First-principles data

Calculations on BrTeTl3 [#12] with DFT-HSE06 yield a calculated bandgap of 0.87 eV.

With DFT-HSE06, we obtain for Zn3In [P63/mmc] a calculated bandgap of 0.00 eV.

Calculations on spinel Ga2O4Zn [#227] (-1.5% uniaxial strain along [111]) with DFT-HSE06 yield a calculated bandgap of 4.42 eV.

Calculations on Cd5ZnTeS3Se2 [Cm] with DFT-HSE06 yield a calculated bandgap of 1.10 eV.